- Cs3CeNd2S6 in C2/m: HSE06 hybrid DFT (remark: 4f levels left out) calculated E_g (direct) 2.76 eV